1. AgHF2 (R-3m), (10-10) surface, 7.8 Å film: PBE surface energy per unit area 0.26 J/m^2
2. tetragonal ordered PbS₀.₅Se₀.₅ (100) (P4/nmm), 4.3 Å thick film: TPSS (remark: doubtful: it includes the strain energy of another functional's geometry) surface energy per unit area 0.18 J/m^2
3. trigonal KAlMo₂O₈ (potassium aluminum molybdate) (P3̄m1), (101̄0)-oriented surface, 9.7 Å thick film: r2SCAN (remark: doubtful: it includes the strain energy of another functional's geometry) surface energy per unit area 2.14 J/m^2
4. monoclinic AlBNP (010) (Cm), 6.1 Å thick film: PET-OMat-S (machine-learned potential) surface energy per unit area 0.75 J/m^2
5. rhombohedral InAlS₃ (112̄0) (R3c), 6.4 Å thick film: PBE surface energy per unit area 0.40 J/m^2
6. antifluorite sodium sulfide (111) (Fm3̄m), 15.1 Å thick film: PBE (remark: doubtful: it includes the strain energy of another functional's geometry) surface energy per unit area 0.24 J/m^2
7. zabuyelite (lithium carbonate), (001)-oriented surface, 11.2 Å thick film: r2SCAN (remark: doubtful: it includes the strain energy of another functional's geometry) surface energy per unit area 0.27 J/m^2
8. Mg5Pb (P-62m), (10-10) surface, 14.5 Å film: PET-MAD-S 1.6 (machine-learned potential) surface energy per unit area 0.77 J/m^2
9. α-bismuth (0001), 15.5 Å thick film: PBEsol surface energy per unit area 0.29 J/m^2; vs experiment: Bi (phase not stated): mean surface energy = 0.501 J/m² (509 to 518 K)
10. monoclinic ordered Mg₀.₅Zn₀.₅O (010) (C2/m), 4.5 Å thick film: rigid-ion Morse (force field) surface energy per unit area 2.02 J/m^2
11. trigonal Co₂NiSi₆ (112̄0) (P3̄m1), 3.8 Å thick film: PBE (remark: doubtful: it includes the strain energy of another functional's geometry) surface energy per unit area 1.56 J/m^2
12. tetragonal Sc₃Pb (100) (I4/mmm), 4.3 Å thick film: PBEsol surface energy per unit area 1.20 J/m^2
13. monoclinic ordered TiGe₀.₅Si₁.₅ (001) (P2/c), 6.4 Å thick film: SevenNet-l3i5 (machine-learned potential) surface energy per unit area 1.59 J/m^2
14. monoclinic ordered GeS₀.₅Te₀.₅ (010) (Cm), 6.0 Å thick film: PBEsol surface energy per unit area 0.43 J/m^2
15. Ag (silver), (111)-oriented surface, 9.6 Å thick film: SCC-DFTB (tight binding) surface energy per unit area 1.07 J/m^2; vs experiment: Ag (Fm-3m): mean surface energy = 1.14 J/m²
16. tetragonal PdNiGaAl (110) (P4mm), 8.3 Å thick film: PET-OMat-S (machine-learned potential) surface energy per unit area 1.09 J/m^2
17. orthorhombic GeSi₂C₂Sn (100) (Imm2), 7.8 Å thick film: SevenNet-l3i5 (machine-learned potential) surface energy per unit area 1.27 J/m^2
18. Au2O3 (Fdd2), (010) surface, 6.4 Å film: MACE-MPA-0+D3(BJ) (machine-learned potential) surface energy per unit area 1.31 J/m^2
19. tetragonal BaFe₂PAs (100) (I4mm), 7.7 Å thick film: LDA (remark: doubtful: it includes the strain energy of another functional's geometry) surface energy per unit area 1.69 J/m^2
20. dhcp aluminum (0001) (P6₃/mmc), 16.5 Å thick film: EAM (force field) surface energy per unit area 0.61 J/m^2; vs experiment: Al (Fm-3m): mean surface energy = 0.98 J/m²
21. orthorhombic MoRuAl₄ (100) (Cmmm), 9.1 Å thick film: vdW-DF-cx (remark: doubtful: it includes the strain energy of another functional's geometry) surface energy per unit area 1.99 J/m^2
22. tetragonal LaCuOSe (lanthanum copper oxyselenide) (P4/nmm), (100)-oriented surface, 8.0 Å thick film: PBE+U+D3 (remark: doubtful: it includes the strain energy of another functional's geometry) surface energy per unit area 1.19 J/m^2
23. hcp Mg (P63/mmc), (0001) surface, 10.3 Å film: PBE (remark: doubtful: it includes the strain energy of another functional's geometry) surface energy per unit area 0.57 J/m^2; vs experiment: Mg (P63/mmc): mean surface energy = 0.79 J/m²
24. rhombohedral ordered InP₀.₆As₀.₄ (112̄0) (R3m), 4.2 Å thick film: PET-OMat-S (machine-learned potential) surface energy per unit area 0.42 J/m^2
25. orthorhombic ScTaPt₂ (010) (Amm2), 7.3 Å thick film: PBEsol surface energy per unit area 1.97 J/m^2
26. Na4SnS4 (P-421c), (001) surface, 3.5 Å film: PBEsol surface energy per unit area 0.34 J/m^2
27. tetragonal VNbO₄ (100) (I4̄m2), 7.7 Å thick film: PBEsol surface energy per unit area 0.77 J/m^2
28. rhombohedral ordered PbS₀.₅Te₀.₅ (112̄0) (R3̄m), 4.4 Å thick film: SevenNet-l3i5 (machine-learned potential) surface energy per unit area 0.15 J/m^2
29. petříčekite (copper diselenide), (100)-oriented surface, 12.4 Å thick film: PBE+D3(BJ) (remark: doubtful: it includes the strain energy of another functional's geometry) surface energy per unit area 0.73 J/m^2
30. hexagonal V₂CAs (112̄0) (P6₃/mmc), 6.1 Å thick film: r2SCAN surface energy per unit area 2.31 J/m^2
31. B2 LaHg (110), 13.8 Å thick film: r2SCAN (remark: doubtful: it includes the strain energy of another functional's geometry) surface energy per unit area 0.76 J/m^2
32. monoclinic Nb₂Cr₂CN (010) (P2₁/m), 9.1 Å thick film: PBEsol surface energy per unit area 3.34 J/m^2